First-principles data

AlAuS$_{2}$ (#122) by r2SCAN+D3(BJ) -> mean electron mass 0.20 electron masses
AuI$_{2}$K$_{3}$ (#139) by WC -> mean electron mass 0.65 electron masses
Br$_{6}$MgRbSc (#149) by r2SCAN meta-GGA (remark: doubtful) -> mean electron mass 3.43 electron masses
H$_{2}$I$_{4}$KTl (#97) by r2SCAN+SOC -> mean electron mass 0.52 electron masses
Ge$_{6}$STe$_{5}$ (#164) by optB86b-vdW (remark: doubtful: the gap is so narrow that the bands may be inverted) -> mean electron mass 0.04 electron masses
AsGa$_{5}$P$_{4}$ (#119) by r2SCAN meta-GGA (remark: doubtful) -> mean electron mass 0.32 electron masses
Cs$_{3}$SbTe$_{3}$ (#160) by DFT-LDA -> mean electron mass 0.39 electron masses
CsI$_{4}$K$_{2}$Tl (#10) by HISS -> mean electron mass 0.55 electron masses
AuO$_{4}$P (#82) by GGA-PBEsol -> mean electron mass 3.92 electron masses
Se$_{4}$SnTe (#12) by HSE06+D3(BJ) -> mean electron mass 0.24 electron masses
Al$_{2}$BaO$_{6}$Pb (#148) by HISS -> mean electron mass 0.51 electron masses
AuLiMgSe$_{2}$ (#49) by TASK -> mean electron mass 0.51 electron masses
C$_{6}$PbSi$_{5}$ (#115) by GFN1-xTB (tight binding) (remark: doubtful) -> mean electron mass 0.50 electron masses
I$_{2}$O$_{2}$Pb$_{2}$Sr (#12) by DFT-LDA -> mean electron mass 0.45 electron masses
C$_{2}$ClFLa$_{2}$N$_{4}$ (#6) by r2SCAN meta-GGA (remark: doubtful: two programs disagree under PBEsol) -> mean electron mass 2.50 electron masses
Cu2GaBSe4 (I-4) by GGA-PBEsol -> mean electron mass 0.10 electron masses